First-principles data

Crystal	Symmetry	System	Method	Remark	Result	expt.
BiSbS₃	Cm	two-dimensional (2D) nanosheet, 2-layer slab	r2SCAN+D3(BJ)	doubtful	ionization potential 6.40 eV	-
WMoN₂ (112̄0) surface	P3m1	4.4 Å thin film	DFT (PBE)	-	work function φ 3.36 eV	-
ZrSn₂GeO₈	I4̄	-	DFT (PBE)	-	lattice parameter along the a axis 5.037 Å; unit-cell parameter c 10.69 Å	-
InGaSe₂	P3̄m1	-	HSE06@PBE	-	calculated energy band gap 1.08 eV	-
ScTaO₄ (scandium orthotantalate)	Cmc2₁	-	MACE-MPA-0 (machine-learned potential)	-	formation enthalpy -3.25 eV atom⁻¹	-
Al₄P₂AsSb (112̄0) surface	R3m	6.1 Å thin film	DFT (PBE)	-	specific surface energy 0.70 J m⁻²	-
SnSSe	P2₁/m	two-dimensional (2D) nanosheet, 1-layer	PBE+D3(BJ)	-	formation enthalpy -0.38 eV atom⁻¹	-
InAlO₃	C2/m	-	WC	doubtful	reciprocal of the direction-averaged inverse hole effective mass 4.073 mₑ	-
CrI₃ (chromium(III) iodide)	-	two-dimensional (2D) nanosheet	DFT (PBEsol)	-	ionization potential 5.64 eV	-
Bi2Se2IBr	Pmn21	-	PET-OMAD-S (machine-learned potential)	-	volume per atom 30.8 Å3/atom	-
NaLi₃F₄	Pm3̄m	-	r2SCAN+rVV10	-	volume per atom 9.2 Å3/atom	-
ScInN₂	P4/mmm	-	DFT (PBEsol)	doubtful	reciprocal of the direction-averaged inverse hole effective mass 0.506 mₑ	-
α-titanium(III) chloride	R3̄	-	HSEsol	-	magnetization M 0.25 μB/atom	-
w-aluminium nitride (101̄0) surface	-	10.8 Å thin film	DFT (PBE)	-	electron affinity 3.01 eV	AlN (wurtzite, P63mc): electron affinity = 1.9 eV (298 K)
ThTi₂O₆ (thorium titanate)	C2/c	substitutional hafnium on the titanium site (Hf_Ti), substitution level 1/8	DFT (PBEsol)	doubtful: the cell isn't fully relaxed	ΔE_sub -0.64 eV	-
Y₃Ag₂	-	(100) thin film, around 8 angstroms thick, outermost silver swapped out for lithium	DFT-LDA	-	work function φ 3.34 eV	-